Simulation summary

At the PBEsol, Reuss's bound at 300 K level, AlGe3Si6 in Imm2 shows a bulk modulus in the Reuss approximation at 300 K calculated with the PBEsol functional of 78 GPa.
At the PBE level, As2Cd4CuRb in R-3m shows a formation energy per atom of -0.17 eV/atom.
According to HSE06, polar orthorhombic HfO2 in Pca21 has a calculated bandgap of 6.08 eV. Experimentally, HfO2 (phase not stated) has a band gap of 5.9 eV.
At the HSE06 level, CdGeO5Si in C2/c shows a calculated bandgap of 3.87 eV.